gas-phase proton-transfer reaction InCl3 + H2O2 → In(OOH)Cl2 + HCl by collision-limit rate theory on ωB97M-V//ωB97X-D3(BJ) (remark: this method missed its lab check on rates; no saddle was found, and the real rate may be far lower) -> upper limit to log10 of the reaction efficiency k/k_coll at 100 °C (high-pressure limit) -11.3, upper limit to log10 of the reaction efficiency k/k_coll at 200 °C (high-pressure limit) -8.9, upper limit to log10 of the reaction efficiency k/k_coll at 300 °C (high-pressure limit) -7.4, upper limit to log10 of the reaction efficiency k/k_coll at 400 °C (high-pressure limit) -6.3